DFT results

Q: What does r2SCAN+U shifted to the HSE06 gap give for Na-ordered P2-NaCo2O4 [Pmmn]?
A: The refractive index extrapolated to infinite wavelength is 2.37, the ε$_{inf}$ is 5.63, the n at 589 nm is 2.63, the long-wavelength birefringence is 0.481, the Δn(589 nm) is 0.691 and the absorption threshold for vertical transitions at α = 1 μm⁻¹ is 2.41 eV.

Task: estimate the r2SCAN+U+rVV10 result for VMn$_3$Br$_8$ [R$\bar{3}$m].
Answer: average Bader charge of Mn 1.35 e, average Bader charge of V 1.35 e and average Bader charge of Br -0.67 e